[r²SCAN+rVV10] adsorbate-free CoSi₂(111) cut to expose an intact Si-Co-Si sandwich layer, surface Co atom (bonded to 7 Si, and to In of the adsorbate; 0.6 Å below the adsorbate-free surface's top heavy atom; one of 3 alike) beside reacted InMe3 (split into CH3In (on Co and Si), CH3 (on Co and Si) and CH3 (on Si)), areal coverage of 0.91 per square nanometer (remark: other products may be lower): minimum Co–Si bond length = 2.21 Å, longest Co–Si bond length = 2.35 Å, Co–In(ads) bond length = 3.04 Å